Computed values

bare W(110), C atom (bonded to O and Ru, and to 3 W of the surface) of intact adsorbed RuCpEt(CO)2, coverage 0.88 per nm² by PBEsol ΔSCF on r2SCAN+rVV10 geometries (remark: its lab check passed, but had no case like this) → C 1s binding energy (referenced to the Fermi level, calibrated to one measured line) 284.93 eV
chlorinated rutile TiO2(110), with 2.6 terminal Cl and 2.6 bridging Cl per nm², C atom (bonded to H and 2 O) of intact adsorbed HCOOH, θ = 0.87 nm⁻² by PBEsol ΔSCF on r2SCAN+rVV10 geometries (remark: its lab check passed, but had no case like this; less sure, as electrons probably drifted into a level that the hole pulls down) → C 1s binding energy (referenced to the vacuum level of the adsorbate-free surface, calibrated to one measured line) 295.14 eV
bare Mo(110) surface, C atom (bonded to H and 2 C, and to 2 Mo of the surface; one of 2 alike) of intact adsorbed (benzene)(1,3-cyclohexadiene)ruthenium, θ = 0.89 nm⁻² by RPBE ΔSCF on r2SCAN+rVV10 geometries (remark: its lab check passed, but had no case like this; partly dissociated, with a bond stretched by over 18%) → C 1s binding energy (referenced to the Fermi level, calibrated to one measured line) 284.35 eV
(101) surface of α-cristobalite SiO<sub>2</sub> with a single-silanol density of 4.9 nm⁻², C atom (in a molecule with no bond to the surface; bonded to 3 H and O; one of 3 alike) of intact adsorbed PO(OMe)3, θ = 0.61 nm⁻² by PBEsol ΔSCF on r2SCAN+rVV10 geometries (remark: its lab check passed, but had no case like this) → C 1s binding energy (referenced to the vacuum level of the adsorbate-free surface, calibrated to one measured line) 292.69 eV
clean (-111) face of HfO<sub>2</sub> in the monoclinic phase, C atom (in C2H5; bonded to 2 H and C, and to Hf of the surface) of the adsorbed product of the step GaEt3 → GaEt2* + Et*, θ = 0.76 nm⁻² by PBEsol ΔSCF on r2SCAN+rVV10 geometries (remark: its lab check passed, but had no case like this; the product may have lower forms) → C 1s binding energy (referenced to the vacuum level of the adsorbate-free surface, calibrated to one measured line) 287.67 eV
pristine α-Al<sub>2</sub>O<sub>3</sub>(0001), C atom (bonded to 3 H and N) of intact adsorbed MeNH2, θ = 0.73 nm⁻² by HSE06 ΔSCF on r2SCAN+rVV10 geometries → C 1s binding energy (referenced to the vacuum level of the adsorbate-free surface, calibrated to one measured line) 292.07 eV